First-principles data

At the PBE level, a neutral Al vacancy in RuAl2B6 (space group R-3m) (36-atom cell, from the pure elements) shows a defect formation enthalpy ΔHf of -1.57 eV. At the r2SCAN+rVV10 level, a neutral Te vacancy (3-fold site) in GeSb2Se2Te2 (space group R3m) (28-atom cell, from the pure elements) (remark: doubtful: it includes the strain energy of another functional's geometry) shows a defect formation enthalpy ΔHf of 2.19 eV. According to PBE, the Va_{C}⁰ defect in Ga₂CO (space group P3m1, #156) (vs. pure elements, 36 atoms/cell) (remark: doubtful: it includes the strain energy of another functional's geometry) has a defect formation enthalpy ΔHf of -0.48 eV. At the PBEsol level, the Mg_{Zn}⁰ defect (site 2 of 2) in MgCdZn₂O₄ (magnesium cadmium zinc oxide) (space group P3m1, #156) (vs. pure elements, 32 atoms/cell) shows a defect formation enthalpy ΔHf of -2.45 eV.